Computed values

amorphous InGaZnO4 cooled from the melt at 270 K/ps, O atom (of a hydroxyl; neighbours Ga at 1.89 Å (which has 5 O), In at 2.27 Å (6 O), Ga at 2.31 Å (5 O); H at 1.002 Å; 1.0 Å from the defect) at interstitial H (charge +1; as a hydroxyl; nearest metals Ga at 2.5 Å, Ga at 2.6 Å, Ga at 2.7 Å, In at 2.8 Å and Zn at 2.8 Å), spectrum broadened by 1 eV, photon energies calibrated using the experimental ZnO peak by r²SCAN with half a core hole (remark: such values missed their lab check; a learned potential made the glass) => O K-edge absorption threshold (taken at a cross-section of 0.25 Mb) 533.97 eV, centre of gravity of the oxygen K-edge X-ray absorption spectrum over 528–548 eV 540.25 eV, energy of the 1st of 2 peaks in the oxygen K-edge X-ray absorption spectrum 538.8 eV, E_peak (O K-edge XAS, 2nd of 2 peaks) 540.8 eV
amorphous oxide of In and Ga in the atomic ratio 2:1, O atom (neighbours Ga at 2.03 Å (which has 5 O), In at 2.08 Å (4 O), In at 2.14 Å (6 O); 2.39 Å from the defect) at an O vacancy (charge +2; the missing O was bonded to 4 In; nearest metals In at 2.2 Å, In at 2.4 Å, In at 2.6 Å, In at 2.7 Å and In at 3.5 Å), spectrum broadened by 1 eV, photon energies calibrated using the experimental ZnO peak by LAK with a full core hole on r²SCAN geometries (remark: such values missed their lab check; a learned potential made the glass) => O K-edge absorption threshold (taken at a cross-section of 0.25 Mb) 530.78 eV, centre of gravity of the oxygen K-edge X-ray absorption spectrum over 528–548 eV 538.64 eV, energy of the 1st of 4 peaks in the oxygen K-edge X-ray absorption spectrum 532.0 eV, E_peak (O K-edge XAS, 2nd of 4 peaks) 534.2 eV, O K-edge absorption peak energy (3rd of 4 peaks) 541.1 eV, position of the 4th of 4 absorption peaks at the O K edge 544.1 eV